| compound | case | method | remark | result |
|---|---|---|---|---|
| reaction Ru(cyclo[C(CH(CH2)(CH3))CHCHC(CH3)CHCH])(chd)* → Ru(chd)* + cyclo[C(CH(CH2)(CH3))CHCHC(CH3)CHCH]* on Ru(10-15) | chd: 1,3-cyclohexadiene | optB88-vdW//rev-vdW-DF2 | the same calculation in rev-vdW-DF2 missed its lab check; the barrier may be too low, as DFT didn't follow the whole path | activation energy (Ea) relative to the adsorbed reactant state 0.06 eV |
| the reaction CHCHO* → C2H2* + O* on Ir(211) | - | optB88-vdW//rev-vdW-DF2 | the same calculation in rev-vdW-DF2 missed its lab check | activation energy (Ea) relative to the adsorbed reactant state 1.05 eV |
| the reaction CH3C(CH2)CH3* → CH3C(CH)CH3* + H* on Rh(111) | - | r²SCAN+rVV10//rev-vdW-DF2 | the same calculation in rev-vdW-DF2 missed its lab check; the slab's lower magnetic state isn't used | activation energy (Ea) relative to the adsorbed reactant state 0.39 eV; apparent activation energy relative to the gas-phase reactant -1.23 eV |
| reaction Hf(N(CH3)2)2* → Hf(CH3NCH2)(N(CH3)2)* + H* on Hf/N-terminated HfN(100) | - | rev-vdW-DF2 | this method missed its lab check; the program warned about an electronic state; the barrier may be too low, as DFT didn't follow the whole path | activation energy (Ea) relative to the adsorbed reactant state 0.58 eV |
| CH₃CH₂CH₂C(ads) → CH₃CH₂CHC(ads) + H(ads) on hexagonal MoSi₂(101̄1) (Si termination) | - | rev-vdW-DF2 | this method missed its lab check | activation energy (Ea) relative to the adsorbed reactant state 0.36 eV |
| the reaction CH2OH* → HCHO* + H* on Mo(111) | - | rev-vdW-DF2 | this method missed its lab check | activation energy (Ea) relative to the adsorbed reactant state 0.44 eV |
| the reaction Al(CH3)2Cl* → Al(CH3)Cl* + CH3* on Al-terminated θ-CuAl2(001) precovered with 6.8 CH3 per nm² | 1.46 nm² cell | RPBE//rev-vdW-DF2 | the surface itself rearranges; the layer rearranges into a higher form than its reference, and a lower one may exist; the reactant is unbound in this method, so this means little | activation energy (Ea) relative to the adsorbed reactant state 2.56 eV |
| SiFCH₃(a) → SiCH₃(a) + F(a) on the Si-terminated (111) face of CoSi₂ | - | RPBE//rev-vdW-DF2 | - | activation energy (Ea) relative to the adsorbed reactant state 0.82 eV |